DFT results

tetragonal Pb1 Sc1 Zr1 [#129] was studied in r2SCAN, where its magnetization M equals 0.00 μB per atom.
rhombohedral As1 Cu1 O3 [#148] was studied in r2SCAN, where its magnetization M equals 0.00 μB per atom.
tetragonal calcium magnesium oxide [#115] was studied in HSE06, where its magnetization M equals 0.00 μB per atom.
Ti2CuSb3 [P-4m2] was studied in PBEsol, where its magnetization M equals 0.00 μB per atom.
Within r2SCAN, hexagonal Sc2 Si1 Te1 [#194] is found to have a magnetization M of 0.00 μB per atom.
Within r2SCAN+rVV10, orthorhombic Cs1 Lu1 Te3 Zn1 [#63] is found to have a magnetization M of 0.00 μB per atom.
tetragonal Al1 Cu1 S4 Zn2 [#82] was studied in r2SCAN, where its magnetization M equals 0.00 μB per atom.
cubic Fe2 Ga3 Si1 [#227] was studied in r2SCAN, where its magnetization M equals 0.00 μB per atom.